Simulation summary

Formula & Symmetry & System & Method & Remark & Result \\
\hline
β-gallium oxide & C2/m, monoclinic & Li_i–Fe_Ga complex, ground-state configuration in each charge state & DD-r²SCAN & the pair may not be bound; not checked against measurements & (+1/+2) CTL above the VBM 0.63 eV; ∂(ε(+2/+1) − E_VBM)/∂P 14 meV/GPa; d(EC − ET)/dp, +2/+1 level 31 meV/GPa \\
rutile magnesium fluoride & - & Pt_i center & r2SCAN meta-GGA & the spin is unsure; a lower state may be missing & Pt site-projected magnetic moment inside the PAW augmentation sphere, defect charge +3 0.72 μB; Pt site-projected magnetic moment inside the PAW augmentation sphere, defect charge +1 0.80 μB \\
OH-terminated 4H-SiC(0001), one OH per outermost Si atom & - & ordered monolayer of the silanetriol C7H10O3Si (O-H* + R-Si(OH)3 → O-Si(OH)2R* + H2O, R = benzyl), areal density 4.07 nm⁻², 2-molecule supercell & optB88-vdW on rev-vdW-DF2 geometries & this kind of calculation missed its lab check; on the hexagonally stacked one of this polytype's two terraces; such changes were mostly too negative; the silanes aren't cross-linked; the uncoated slab has two close forms, which differ in work function & coating-induced vacuum level shift without band bending 1.06 eV \\
Hf0.5Zr0.5O2 in space group Pca2₁ (No. 29) & - & (011) thin film, -2% epitaxial strain, one Hf16Zr16O64 SQS supercell, lowest unconstrained path found for ferroelectric switching of 32 f.u. & HSE06 on r²SCAN+rVV10 geometries & - & calculated band gap (at the transition state) 5.8 eV \\
hydrogen-passivated germanium (110) surface outside the reaction site & - & reaction CH3* + H* → CH4(g) (recombinative desorption) at two top atoms that face each other across a trough (Ge-CH3 and Ge-H), 1.36 nm² supercell & transition-state theory on HSE06-D3(BJ)//r²SCAN+rVV10 & r2SCAN+rVV10 missed its lab check on barriers; a state with two lone dangling bonds may have a lower, spin-polarized form & decadic logarithm of the kinetic constant in 1/s from the starting configuration of the reaction path at 300 °C -6.6; decadic logarithm of the kinetic constant in 1/s from the starting configuration of the reaction path at 400 °C -3.6; decadic logarithm of the kinetic constant in 1/s from the starting configuration of the reaction path at 500 °C -1.4 \\
AlN (aluminum nitride) & - & Mg_Al–Ge_Al complex, ground-state configuration in each charge state & HSE06 hybrid DFT & the pair may not be bound; not checked against measurements & (-2/0) CTL above the VBM 5.18 eV; ∂(ε(0/-2) − E_VBM)/∂P 29 meV/GPa; d(EC − ET)/dp, 0/-2 level 14 meV/GPa \\
Ga on the Si site near the a-SiO2/a-InGaZnO4 heterointerface (interface model 2) & - & 0.6 Å into the amorphous SiO2 from interface 1, at a site bonded to 4 O, Fermi level at the VBM of amorphous InGaZnO4, against α-Ga and Si & HSE06 hybrid DFT & one site in one model; a hybrid's energy for a metal is a doubtful reference; not checked against measurements & formation energy, charge state 0 5.06 eV; formation energy, charge state -1 5.97 eV \\
wurtzite-type AlN containing 2.08 at.% substitutional arsenic on an anion basis & - & σ = 0, Al48N47As supercell & r²SCAN+rVV10 & - & volume per cation 21.11 Å^3; unit-cell c/a ratio 1.602; ū (cell-averaged internal parameter) 0.3817 \\
clean (0001) face of α-phase Al2O3 & - & band of the antisymmetric Al-O stretch of O bonded to three Al and Mo (mixed with the Al-F stretch of F bonded to Al and Mo; the lower in wavenumber of 2 such; one mode per cell) at the reacting site after the step MoF6 → MoF5* + F*, 1.4 nm² surface cell & r²SCAN+rVV10 & the product may have lower forms & mean internuclear distance r of the bonds taking part in the stretch 1.857 Å; Cartesian interatomic force constant along the bond 7.6 eV/Å² \\
gas-phase dissociative electron attachment e⁻ + SbMe2(tBu) → SbMe2⁻ + tBu & - & - & B2GP-PLYP-D3(BJ)//ωB97X-D3(BJ) & not checked against measurements & thermochemical reaction threshold ΔE(0 K) 1.36 eV \\
amorphous In-Ga mixed oxide with a molar In-to-Ga ratio of 1:2 & - & In atom (with a share of the trapped electrons; neighbours O at 2.06, 2.12, 2.36 and 2.36 Å; nearest metal Ga at 2.60 Å; 3.05 Å from the defect) at interstitial H (charge -1; as a hydroxyl; nearest metals Ga at 2.5 Å, Ga at 2.6 Å, In at 2.8 Å, In at 3.0 Å and In at 3.1 Å) & r2SCAN meta-GGA & not checked against measurements; a learned potential made the glass; metals trap two of the electrons, and in HSE06 such forms are almost never as stable as charge +1; includes a lasting rearrangement of the glass; without the cell's charged background, about 0.2 eV higher per unit of positive charge; with the core hole its sign may differ & In 1s XPS binding energy shift (initial-state approximation) referenced to the mean of all In sites in the defect-free film 0.15 eV; initial-state In 1s core-level binding energy shift relative to the same atom in the defect-free structure 0.36 eV \\
amorphous In-Ga-Zn oxide (In:Ga:Zn = 3:1:2) & - & Zn atom (bonded to 4 O; 3.67 Å from the defect) at an O vacancy holding one H (charge -1; as H on metal; the missing O was bonded to 3 In; nearest metals In at 1.9 Å, In at 2.2 Å, In at 2.2 Å, Zn at 3.5 Å and Zn at 3.5 Å) & r2SCAN meta-GGA & not checked against measurements; a learned potential made the glass; it may ionize in a larger cell; metals trap two of the electrons, and in HSE06 such forms are almost never as stable as charge +1; includes a lasting rearrangement of the glass; without the cell's charged background, about 0.2 eV higher per unit of positive charge; with the core hole its sign may differ & Zn 1s XPS binding energy shift (initial-state approximation) referenced to the mean of all Zn sites in the defect-free film 0.19 eV; initial-state Zn 1s core-level binding energy shift relative to the same atom in the defect-free structure 0.08 eV \\
GeSe (amorphous) & - & reaction Ge-Ge + HCl → Ge-Cl + H-Ge of one molecule with one Ge-Ge bond, bond length 2.5 Å at one typical site, Ge under attack bonded to 3 Se and 1 Ge, leaving Ge to 4 Ge, inclined 82°, 107° and 112° to the bond & r²SCAN+rVV10 & barely checked against measurements; a learned potential made the glass; other bonds change too; probably about 0.2 eV too low, to judge by coupled cluster on molecules & transition state energy ETS (referenced to the free gas and pristine glass) 1.63 eV; ΔE‡ relative to the molecule's lowest minimum beside the bond 1.09 eV \\
Al (aluminum) & Fm-3m, cubic & atomic H_ads on the (111) face, unreconstructed, with the B step (close-packed, with a triangular microfacet), on the vicinal (332) surface with terraces 13.1 Å wide, one H per 8.5 Å of step, with H at the step, bonded to 1 Al of the terrace and 1 Al of the step's edge & DFT (PBEsol) & not checked against measurements; on a coarse k-mesh; may be a saddle & relative energy (lowest-energy step site set to zero) 0.29 eV \\
interstitial O in amorphous In-Ga-Zn oxide (In:Ga:Zn = 3:1:1) & - & at a site where it rests at charge 0 as a peroxide ion, with O bonded to Zn at 1.99 Å, In at 2.18 Å, and O bonded to In at 2.15 Å, In at 2.24 Å, In at 2.64 Å, Fermi level at the conduction band minimum, against ½O2 & DD-PBE0 & a learned potential made the glass; not checked against measurements, and a related check on crystals missed; a single hole may be bound too weakly; one site in one model & formation energy of the defect in the -1 charge state 0.32 eV \\
GaP (gallium phosphide) & - & Ta_Ga center, total magnetic moment 1 μB for q = +1 and 2 μB for q = 0 & DD-r²SCAN & - & configuration-coordinate difference ΔQ between the q = +1 and q = 0 equilibrium geometries 1.13 amu^½ Å; largest shift in atomic position between the relaxed +1 and 0 charge states 0.04 Å \\
Cp loss from adsorbed molybdenocene dihydride, MoH2Cp2* → MoH2(Cp)* + (Cp)*, on H-precovered Mo(321) (10.8 H per nm²) & - & supercell area of 1.67 nm² & r²SCAN+rVV10//rev-vdW-DF2 & the same calculation in rev-vdW-DF2 missed its lab check on clean surfaces' barriers & TS energy vs. gas-phase reactant -3.49 eV; transition-state destabilization relative to the clean surface, both energies referenced to the gas (positive = less stable) 1.57 eV \\
nitrogen vacancy with an added oxygen atom near the interface of SiO2 deposited on GaN(1-100) & - & 0.5 Å deep in GaN, measured from interface 1 & HISS & one site in one model; shallow levels aren't counted & preferred charge state in the p-type limit (Fermi level at the GaN VBM) 1 e; most stable defect charge when the Fermi energy is at the bottom of the GaN conduction band -1 e \\
ferroelectric orthorhombic hafnium oxide & - & O_i–O_i complex, charge -1, spin 1/2, about C1 symmetry, nucleus: O with 1 O at 2.01 Å and 3 Hf at 2.05 to 2.29 Å, part of the defect, 2.01 Å from the atom with the most spin & PBEsol on HSE06 geometries & this charge is never the stable one; the electron may be partly the host's own & ¹⁷O A_iso -64.1 MHz; anisotropic ¹⁷O hyperfine coupling constant b (A∥ = a + 2b) -56.7 MHz; ¹⁷O CQ -5.61 MHz; site spin magnetisation (Voronoi-cell integration) 0.354 electrons \\
diffusion of Ti along the fcc Ir Σ5 (310)[001] symmetric tilt GB & - & - & DFT (PBEsol) & the same calculation in r2SCAN missed its lab check & Arrhenius activation energy for diffusion along [001], including any point-defect formation term 2.52 eV \\
a Si dangling bond (backed by three O) near the interface of SiO2 on Si(001) (model 2) & - & 2.6 Å into the amorphous SiO2 from interface 1, total charge 0, reaction: Si• + NH3 → Si-NH2 + H & LC-ωPBE & one path at one site in one model; the bonds that change differ from those named; the released atom ends up bonded, not free; only one step of a longer route, starting from an intermediate; not checked against measurements & reverse energy barrier 1.30 eV \\
In-Ga-Zn oxide (amorphous, 1:3:2 metal atomic ratio) & - & Ga atom (bonded to 5 O; to 6 O without the defect; 3.91 Å from the defect) at interstitial H (charge +1; as a hydroxyl; nearest metals Ga at 2.5 Å, Ga at 2.5 Å, Ga at 3.3 Å, Zn at 3.4 Å and Ga at 3.5 Å) & HSE06 on r²SCAN geometries & such values missed their lab check; a learned potential made the glass & NQCC C_Q for Ga-71 13.1 MHz \\
Al(C2H5)3Cl* fragmentation step giving Al(C2H5)2Cl* + C2H5* on a RuAl(110) slab with an Al/Ru mixed termination & - & - & RPBE//rev-vdW-DF2 & this method puts whole depositions too far uphill; a bond is so stretched that an adsorbate may be little more than its pieces & reaction energy relative to isolated adsorbed species, without coadsorbate interactions -0.98 eV \\
AlP (space group F-43m) doped with 7.6×10²⁰ cm⁻³ Zn occupying 3.12% of the Al sublattice & - & regularly spaced neutral dopants, constrained to the pristine r2SCAN cell, no SO coupling & LAK on r²SCAN geometries & not checked against measurements & band velocity at the Fermi surface normalized to the undoped band's (corrected for the dopant array's band folding) 0.97; Bloch character of the unfolded band at the Fermi energy 77 %; Zn-derived fraction of the band at the Fermi level EF 5.8 %; fraction of the band on the replaced host atom prior to doping, at the Fermi surface 0.5 % \\
Ag (silver) & Fm-3m, cubic & Li_Ag center & PBEsol on r²SCAN geometries & not checked against measurements & heat of solution of Li from bulk lithium -0.55 eV \\
a bilayer of BiTeCl (Te-Bi-Cl from the bottom) in AbC BcA stacking & - & sites lettered from the bottom, anions in capitals & optB86b-vdW & not checked against measurements & electrostatic potential jump from the vacuum below to the vacuum above -1925.0 mV; interlayer shear frequency ωS in the rigid-layer model 12.3 cm⁻¹; ω_LBM (rigid layers) 23.0 cm⁻¹ \\
antiferroelectric lead zirconate & - & S_O center, Wyckoff 4f site, coordinated by 2 Zr at an average distance of 2.05 Å, chemical potentials of the pure elemental phases & r²SCAN with HSE06 band edges & a lower state may be missing; not checked against measurements & defect formation energy at mid-gap 3.22 eV; favored charge state for the Fermi level at the gap center 0.00 e \\
O vacancy with added S near the interface of orthorhombic Hf0.5Zr0.5O2(100) on amorphous SiO2 & - & in orthorhombic Hf0.5Zr0.5O2, 0.3 Å from interface 1 & TASK & one site in one model; the passivant doesn't stay bonded at the defect; includes a wider rearrangement of the stack; its depth differs with its charge; the same calculation in HSE06 missed its lab check & E(+6/+5) − Ev, orthorhombic Hf0.5Zr0.5O2 0.25 eV \\
In-Ga-Zn oxide (amorphous, 1:1:2 metal atomic ratio) & - & Ga atom (bonded to 4 O; 2.99 Å from the defect) at interstitial H (charge -1; as H on metal; nearest metals Zn at 1.6 Å, Zn at 1.9 Å, Ga at 2.5 Å, Zn at 2.6 Å and Ga at 3.0 Å) & HSE06 on r²SCAN geometries & such values missed their lab check; a learned potential made the glass; usually not the lowest form at this charge & NQCC C_Q for Ga-71 -11.7 MHz \\
gaseous AlMe2Br & - & name: bromodimethylaluminium & binary-encounter-Bethe (BEB) theory on G0W0 levels//ωB97X-D3(BJ) & not checked against measurements & total electron-impact ionization cross section at 100 eV 13.0 Å²; total electron-impact ionization cross section at 200 eV 9.84 Å²; total electron-impact ionization cross section at 500 eV 5.54 Å²; total electron-impact ionization cross section at 1000 eV 3.30 Å² \\
3-layer stack of α-In2Se3-type Ga2Se3 (fourfold side down) in AbBcA BcCaB CaAbC stacking & - & stacking notation starts at the bottom, capitals mark anions & DFT-LDA & not checked against measurements; rough, as the gap is nearly or fully closed & interlayer distance between the facing atomic planes of layers 1 and 2 from the bottom 2.972 Å; interlayer distance between the facing atomic planes of layers 2 and 3 from the bottom 2.968 Å \\
bare (100) face of TiN & - & surface Ti atom (bonded to 5 N, and to Cl of the adsorbate; 0.1 Å below the adsorbate-free surface's top heavy atom; one of 4 alike) beside the adsorbed product of the step Si2Cl6 → SiCl3* + SiCl3* (SiCl3 = trichlorosilyl), θ = 0.86 nm⁻² & RPBE ΔSCF on r²SCAN+rVV10 geometries & its lab check passed, but had no case like this; the product may have lower forms & XPS chemical shift of Ti 2p3/2 from the substrate component 0.18 eV \\